We ran DFT (PBEsol) on SrCaHf₂O₆ in P4/mmm, tetragonal (remark: doubtful) and found that its hole mass (harmonic mean over directions) is 1.219 m_e.
We ran rev-vdW-DF2 on Sn₂SeH₂ in C2/m, monoclinic and found that its hole mass (harmonic mean over directions) is 0.282 m_e, its shear modulus (Hill average) is 9.83 GPa, its Young's modulus (Hill average) is 24.47 GPa and its Poisson's ratio (Hill average) is 0.245.